Computed values

At the BEEF-vdW level, trigonal V4CN [#164] shows a density of states within about 0.2 eV of the Fermi level of 0.587 states/eV per atom.
According to PET-MAD-S 1.6+D3(BJ) (machine-learned potential), Na4RaP2 [R-3m] (-3% uniaxial strain along [1-100], other dimensions held) (remark: without LO-TO splitting) has a highest zone-center phonon of 280 cm⁻¹.